compound; symmetry; functional; K_0 [GPa]
MgZnLa2Sn2 intermetallic; Immm, no. 71; PET-MAD-S 1.6 (machine-learned potential); 49
FeBiO4; I41/a; GGA-PBEsol; 122
RbHg2AlTe4 (rubidium mercury aluminum telluride); I222, no. 23; r²SCAN; 14
NaMgBiI6 (sodium magnesium bismuth iodide); P312, no. 149; r²SCAN; 15
Zr2SiGeO8; I-4m2, no. 119; r²SCAN; 219
CaCrMnP2; I-4m2; PET-OMat-S (machine-learned potential); 55
Cu2AuIn intermetallic; P4/mmm, no. 123; r²SCAN; 131
PdAu6Al intermetallic; I4/mmm, no. 139; r²SCAN; 155